{"compound": "TbZn3", "space_group": "Pnma", "method": "r²SCAN", "net spin moment [μ_B/atom]": 1.59}
{"compound": "RhBiSe", "space_group": "P213", "system": "(001) face, 9.4 Å film", "method": "HSE", "electron affinity (EA) [eV]": 4.53}
{"compound": "ordered WS1.5Te0.5", "system": "vanadium substitutional on W (next to 5 S and 1 Te) in a sheet, 1 in 12", "method": "HISS", "calculated largest eigenvalue gap in the neighborhood of the Fermi level [eV]": 0.700, "calculated energy gap between occupied and unoccupied states [eV]": 0.685, "total spin magnetic moment of the cell [μB]": 1, "maximum site-projected spin moment [μB]": 1.517}
{"compound": "Co5Cu7", "space_group": "Cmmm", "method": "PBEsol+DMFT", "maximum dynamically screened moment of a d shell in the paramagnetic state [μB]": 1.118, "maximum equal-time d-shell moment [μB]": 1.668, "quasiparticle mass renormalization": 3.080}